Calculated properties

formula	space group	system	functional	result
AlSi3As	Cc	-	PBE	ΔE_f -0.01 eV atom⁻¹
LiRaF3	P4/nmm	-	HSE06	volume 15.1 Å³ per atom
B2 ScCu	Pm-3m	wavelength: 555, thickness: 10	PBEsol	b* value 11; C*_ab 13; solar absorptance of a flat surface 41 %; T_vis (daylight, 10 nm thick film) 50 %; energy width of the hyperbolic regime 0.00 eV; reflectance contrast between polarisations at 555 nm 0 points
TiGeO4	P2_1/c	-	HSE06	theoretical band gap 3.22 eV
La3Pt4	I-43d	ISPIN = 1	r²SCAN	volume 24.4 Å³ per atom
ScSbO4	Cmmm	-	r²SCAN	electron effective mass for density of states calculations 0.39 mₑ; smallest principal value of the conduction-band effective mass tensor 0.328 mₑ; m*_e along the heaviest axis 0.583 mₑ; energy separation to the next conduction band at the CBM 2.92 eV; hole density-of-states effective mass 1.764 mₑ; effective hole mass m_h* along the direction of smallest mass 1.633 mₑ
Ba3SrPtHg3	R-3m	-	r²SCAN+rVV10, for the best-conducting or the mean polarisation	lowest plasmon energy ħω_p (highest-conductivity or averaged polarization) 7.03 eV
CeThN2Te	P3m1	-	HSE06	theoretical band gap 1.12 eV
WMn2P12	C2/c	-	r²SCAN	D_calc 5.10 g/cm^3; energy above the lowest-energy combination of other phases 5 meV per atom; energy of cohesion 3.99 eV atom⁻¹
LuYS3	Cmcm	-	r²SCAN	D_calc 5.44 g/cm^3; energy above the lowest-energy combination of other phases 12 meV per atom; energy of cohesion 5.82 eV atom⁻¹
MgIn2Se2S2	R-3m	-	r²SCAN+rVV10	effective mass of electrons 0.18 mₑ
BiO(HCO2)	Cmme	-	HSE06	theoretical band gap 3.59 eV
NaLi2GaF6	R3	-	r²SCAN	magnetic moment per atom 0.00 μ_B/atom
CaNbO3(OH)	Cm	-	r²SCAN	D_calc 3.69 g/cm^3; energy above the lowest-energy combination of other phases 38 meV per atom; energy of cohesion 5.87 eV atom⁻¹
Li4CdP2	P3m1	-	r²SCAN+rVV10	theoretical band gap 0.68 eV
NiRhH2	C2/m	-	PBEsol	magnetic moment per atom 0.00 μ_B/atom
BiPoI	R-3m	-	r²SCAN+rVV10	D_calc 7.57 g/cm^3; energy above the lowest-energy combination of other phases 11 meV per atom; energy of cohesion 2.48 eV atom⁻¹
dolomite-type MgSn(BO3)2	-	-	r²SCAN+rVV10	ΔE_f -2.57 eV atom⁻¹
MgPdGa	Pnma	-	r²SCAN, for the best-conducting or the mean polarisation	lowest plasmon energy ħω_p (highest-conductivity or averaged polarization) 14.89 eV
BaPd2Al2	I4/mmm	-	r²SCAN	D_calc 5.92 g/cm^3; energy above the lowest-energy combination of other phases 85 meV per atom; energy of cohesion 4.16 eV atom⁻¹; total DOS at the Fermi energy 0.56 per eV per atom
CsAgHg3O4	P-42m	-	r²SCAN	D_calc 7.55 g/cm^3; energy above the lowest-energy combination of other phases 22 meV per atom; energy of cohesion 2.36 eV atom⁻¹
RbInO2	R-3m	-	r²SCAN	effective mass of electrons 0.31 mₑ
LiZrIr2	P6_3/mmc	-	r²SCAN	theoretical band gap 0.00 eV
BiZnAsBr2	Pm	-	r²SCAN+D4	magnetic moment per atom 0.00 μ_B/atom